DFT results

Al5NiMoTi (space group P2, monoclinic) by GGA-PBEsol => average DOS within approximately ±0.2 eV of the Fermi level 0.636 states/eV per atom
Sn2Pt4MgSr (space group R-3m, rhombohedral), uniaxially strained by +0.5% along [0001] by GGA-PBEsol => average DOS within approximately ±0.2 eV of the Fermi level 0.350 states/eV per atom
Al2Cu3RhNb2 (space group P3m1, trigonal) by GGA-PBEsol => average DOS within approximately ±0.2 eV of the Fermi level 0.466 states/eV per atom
ordered Zr2Te2.5S0.5 (space group C2/m, monoclinic) by r²SCAN (remark: doubtful) => average DOS within approximately ±0.2 eV of the Fermi level 0.341 states/eV per atom
NbNi2 (space group Immm), +2.4% shear strain between [001] and [100] by GGA-PBEsol => average DOS within approximately ±0.2 eV of the Fermi level 0.730 states/eV per atom, average vF 3.961 10⁵ m/s, strain energy 1.190 meV atom⁻¹, shear stress 1.206 GPa
RuP (space group Immm) by r²SCAN => average DOS within approximately ±0.2 eV of the Fermi level 0.378 states/eV per atom, average vF 5.695 10⁵ m/s, Hill shear modulus 49.37 GPa, Hill-averaged Young's modulus 137.7 GPa, νH 0.395, aggregate compressional wave velocity VP 5.935 km s⁻¹
TiLa2N2Te2 (space group I4/mmm, tetragonal), at the lattice parameters of La2TiN2Se2 by revTPSS => average DOS within approximately ±0.2 eV of the Fermi level 0.068 states/eV per atom
Hf6MoCu (space group Pmmm), on the lattice of Ti6MoCu by GGA-PBEsol => average DOS within approximately ±0.2 eV of the Fermi level 0.818 states/eV per atom, Hill shear modulus 82.72 GPa, Hill-averaged Young's modulus 223.9 GPa, νH 0.354, aggregate compressional wave velocity VP 4.721 km s⁻¹, vt (polycrystal) 2.247 km s⁻¹
Al4Ni3Co (space group Pmmm, orthorhombic), (100) biaxial strain, ε = +2% by LAK => average DOS within approximately ±0.2 eV of the Fermi level 0.439 states/eV per atom
CuPt5P (space group P4/mmm, tetragonal) by WC => average DOS within approximately ±0.2 eV of the Fermi level 0.788 states/eV per atom
ordered In0.75Al0.25P (space group R-3m, rhombohedral), uniaxially strained by +1.5% along [0001] by LDA (remark: doubtful) => average DOS within approximately ±0.2 eV of the Fermi level 0.507 states/eV per atom
A15 PdV3 (space group Pm-3n, cubic), [110]–[001] shear strain: +1.2% by vdW-DF2 => average DOS within approximately ±0.2 eV of the Fermi level 1.644 states/eV per atom